Mo₂C in Pnnm, (010) surface plane, 10.4 Å thin film by r²SCAN+D3(BJ)-ATM → work function Φ 3.7 eV; vs experiment: Mo2C (phase not stated): work function 4.74 eV